DFT results

Bi2Ti2O7 (P212121) by DD-r2SCANH with spin-orbit coupling -> calculated band gap Eg 3.7 eV; vs lab value: Bi2Ti2O7 (Fd-3m): band gap = 3.0 eV
Lu2W3O12 (Pm, No. 6), (10-1) slab by r²SCAN -> γ_surf 0.4 J/m2
HfZrAl5Si (Imm2, No. 44) by r²SCAN -> atomic volume 17 Å3/atom
WO3 (P212121) by r2SCAN, of the electrons alone, at long wavelengths -> n_max − n_min 0.314, RI 2.289; vs lab value: WO3 (P21/c): size of the birefringence = 0.42 (single crystal, 298 K, maximum birefringence, modified Chaulnes method), refractive index = 2.5 (single crystal, 298 K, mean of principal indices, modified Chaulnes method)